Computed values

With r²SCAN, we obtain for CaLiLuMg3N4 [Pc] a formation energy from the elements of -1.09 eV per atom.

With r2SCAN+U, we obtain for Ca3O20V17 [R-3m] a formation energy from the elements of -2.28 eV per atom.

Calculations on GeMg2Te4 [I-4] with r2SCAN+rVV10 yield a formation energy from the elements of -0.56 eV per atom.

Calculations on I3KP2Sr4 [Immm] with r²SCAN yield a formation energy from the elements of -1.62 eV per atom.

With r²SCAN, we obtain for Al8CaCu6O24Pb [Pm-3] a formation energy from the elements of -2.11 eV per atom.

With r2SCAN+rVV10, we obtain for Ge6Hf4Sc3Te [Pmmn] a formation energy from the elements of -0.85 eV per atom.

Calculations on Br3ErTb [Pbam] with r2SCAN+rVV10 yield a formation energy from the elements of -1.72 eV per atom.

With r²SCAN, we obtain for In2KO12Ta3TlW [P-1] a formation energy from the elements of -2.41 eV per atom.